DFT results

[DFT-HSE06] Co2YB2 (space group Fddd): density of states within about 0.2 eV of the Fermi level = 0.298 states/eV per atom
[PET-OMat-S+D3(BJ) (machine-learned potential)] ordered Ga0.2Al0.8N (space group I4/m), under 8 GPa pressure: volume = 8.2 Å³ per atom
[PET-OMat-S+D3(BJ) (machine-learned potential)] Sn2ZrS5Se (space group P3m1), biaxial ε∥ = -1.6%, (0001) plane: volume = 22.4 Å³ per atom
[DFT-r2SCAN] GaRhLa (space group C2/m): formation energy = -0.82 eV per atom
[DFT-HSE06] Au4Sc2Mg2B (space group I4/mmm), in the Mg2Sc2Ir4B lattice: density of states within about 0.2 eV of the Fermi level = 0.398 states/eV per atom
[DFT-r2SCAN] ScCaPO (space group Pmma): formation energy = -2.37 eV per atom
[DFT-r2SCAN] AgCuZnSiSe4 (space group I-4): calculated band gap = 0.72 eV
[MACE-MPA-0 (machine-learned potential)] Be4TeO3 (space group P-43m) (remark: doubtful: the cell and its end members may not have kept one structure): energy of mixing from BeTe and BeO in the F-43m structure = 618.0 meV/atom
[rVV10] Hf3SSe4Te (space group P3m1), [11-20] axis strained uniaxially by -0.5%: volume = 26.0 Å³ per atom
[DFT-PBEsol] AlPt (space group P4/nmm): density of states within about 0.4 eV of the Fermi level = 0.288 states/eV per atom
[PET-OMAD-S (machine-learned potential)] Sn3Ge3C2 (space group R3m): volume = 18.9 Å³ per atom
[SevenNet-l3i5 (machine-learned potential)] Cu2HgSiSeS2Te (space group Cm), -1.5% uniaxial strain along [100] (remark: without LO-TO splitting): highest zone-center phonon = 447 cm⁻¹
[DFT-PBEsol] CaKI2Br (space group P1): volume = 40.8 Å³ per atom
[DFT-HSE06] Ga3ScO6 (space group P-6m2): calculated smallest direct gap = 3.797 eV
[DFT-HSE06] ZrCaSb (space group P4/nmm): formation energy = -0.89 eV per atom
[DFT (LDA)] AlGaHgS3Se (space group P1), biaxial ε∥ = -3%, (010) plane: calculated smallest direct gap = 1.461 eV
[DFT-r2SCAN] ScAs3Se4Te2 (space group Cm) (remark: doubtful: it includes the strain energy of another functional's geometry): formation energy = -0.47 eV per atom
[DFT (LDA)] SnLi2I6 (space group R-3) (remark: without LO-TO splitting): highest zone-center phonon = 281 cm⁻¹
[DFT-PBEsol] BeZn3S2Se2 (space group Cmm2): bulk modulus = 75 GPa
[DFT-HSE06] β-cristobalite SiO2 (space group I-42d): lattice constant a = 5.034 Å, lattice constant c = 7.333 Å, density = 2.147 g/cm³, mean distance to the nearest neighbour = 1.609 Å, shortest distance from Si to its first shell of neighbours = 1.609 Å, longest distance from Si to its first shell of neighbours = 1.609 Å; vs lab value: a = 5.07, c = 7.17 Å (β-cristobalite); SiO2 (α): density = 2.6 g/cm³
[DFT-PBEsol] Ba2AgCuS4 (space group P4/mmm): lowest optical phonon at the zone centre (negative if imaginary) = 52.07 cm⁻¹
[HISS] LiSrCuCl6 (space group P312): volume = 23.9 Å³ per atom
[DFT-PBEsol] Bi4Sr3BaCs4 (space group I-42m), biaxial ε∥ = +1.6%, (001) plane: volume = 50.3 Å³ per atom
[DFT-PBEsol] Cu3W (space group P6_3/mmc): volume = 12.5 Å³ per atom
[SevenNet-0 (machine-learned potential)] Ta4CO (space group C2/m): lowest optical phonon at the zone centre (negative if imaginary) = 74.68 cm⁻¹
[DFT-PBEsol] ZnCd5SSe5 (space group R3), biaxial ε∥ = +0.5%, (0001) plane: lowest optical phonon at the zone centre (negative if imaginary) = 36.36 cm⁻¹
[DFT-PBEsol] Al2GaN3 (space group P4/nmm), biaxial ε∥ = +2.4%, (110) plane (remark: doubtful: two programs disagree under PBEsol): lattice thermal conductivity along the c axis at 300 K = 8.209 W/(m K)
[MN15-L] GaAlBAs3 (space group Imm2): hole mass (harmonic mean over directions) = 0.245 m_e
[DFT-PBEsol] Pb3PO4F3 (space group P1): bulk modulus = 17 GPa
[DFT-r2SCAN] RuTiK2C6 (space group Fm-3m), in the K2TiRuO6 lattice: mean distance to the nearest neighbour = 2.097 Å, mean distance from the C site to its 2 nearest neighbours = 1.938 Å
[DFT-HSE06] TiMnF6 (space group Fm-3m), [111] axis strained uniaxially by -1%: lattice constant a = 7.949 Å, density = 2.868 g/cm³, mean distance to the nearest neighbour = 1.895 Å, shortest distance from Ti to its first shell of neighbours = 1.864 Å, longest distance from Ti to its first shell of neighbours = 1.864 Å, mean transverse strain = 0.411 %; vs lab value: unstrained TiMnF6 (VF3 type, R-3c): density = 3.09 g/cm³ (powder, X-ray density)
[DFT-PBEsol] Al4BAs3Sb2 (space group Cm): formation energy = -0.15 eV per atom